First-principles data

Ti₃RuCoCu (#99), tungsten at the titanium position (W_Ti) (next to 4 Co, 4 Ru and 6 Ti), sublattice concentration 1/12 by vdW-DF3-opt1 (remark: doubtful: it includes the strain energy of another functional's geometry) => substitution energy 1.6 eV
YNp3Sb4 (Pm-3m) by r²SCAN => density of states within about 0.4 eV of the Fermi energy 0.415 states/eV per atom, spin polarization ratio near the Fermi energy 81.68 %, max. atomic spin moment ms 3.798 μ_B, enthalpy of mixing ΔH_mix from the Fm3̄m end members NpSb and YSb -104.7 meV per atom
α-TiAu(100) surface, slab thickness = 5.0 Å by PBEsol+DMFT => largest persistent d-electron local moment in the paramagnet 0.680 μ_B, instantaneous d-shell moment (maximum over sites) 1.794 μ_B, quasiparticle mass enhancement 1/Z 1.481
Y5ScIn2N2 (I4/mmm) by LDA => density of states within about 0.4 eV of the Fermi energy 0.420 states/eV per atom
SrCa2Ir (Cmcm) by LDA => density of states within about 0.2 eV of the Fermi energy 0.565 states/eV per atom
SnSi₂Se₆ (#15) by HSE06 => calculated density 4.221 g/cm³, avg. NN distance rNN 2.301 Å, unit-cell parameter a 13.47 Å, cell parameter along the b axis 13.65 Å, length of lattice vector c 6.195 Å, β angle of the conventional unit cell 116.4 deg
V₈Ru (#139), niobium at the vanadium position (Nb_V) (next to 2 Ru and 6 V), sublattice concentration 1/24 by r²SCAN-L (remark: doubtful: it includes the strain energy of another functional's geometry) => substitution energy 0.4 eV
Ta₃NbAs₄Se₄ (#5) by HSE06 => density of states within about 0.4 eV of the Fermi energy 0.333 states/eV per atom
Ge₇S₂Se₂Te₃ (#8), neutral selenium vacancy (V_Se) (site 2 of 2), 56-site supercell by DD-PBE0 => calculated E_LUMO − E_HOMO 0.061 eV
Sc₂Co₃Cu₂Au₂ (#42) by r²SCAN => V/N 15 Å3/atom
GaAl5Sb6 (R3), neutral Sb-on-Al antisite (site 2 of 3), 48-atom cell by HSE06 => calculated largest energy gap near the Fermi level 0.733 eV, calculated E_LUMO − E_HOMO 0.733 eV
Mg₂AlGa₃S₄Se₄ (#1) by PET-OMAD-S (machine-learned potential) => VRH shear modulus G 19.95 GPa, Hill-averaged Young's modulus 50.79 GPa, highest Γ-point phonon frequency of the simulation cell 428.3 cm-1, enthalpy of mixing ΔH_mix from the P1 end members MgGa₂S₂Se₂ and MgAl₂S₂Se₂ -0.285 meV per atom, Poisson's ratio (Hill) 0.273, polycrystalline P-wave velocity 4.149 km/s
TaW₂Mo₈(110) surface (#12), slab thickness = 8.3 Å by HSE12s => E_vac − EF 4.1 eV
InAlS2 (C2/m) by LDA => lowest optical-branch frequency at the BZ center (negative for an imaginary mode) 50.50 cm-1
Pb2TaRuO6 (R-3), Tl substituting for Pb, 1 in 6 by r²SCAN+rVV10 => density of states within about 0.4 eV of the Fermi energy 0.267 states/eV per atom, spin polarization ratio near the Fermi energy -93.30 %, M_tot per cell 4 μ_B, max. atomic spin moment ms 0.919 μ_B
Ti₄SiBi₂(101) surface (#140), slab thickness = 11.1 Å by PBEsol => density of states within about 0.2 eV of the Fermi energy 1.096 states/eV per atom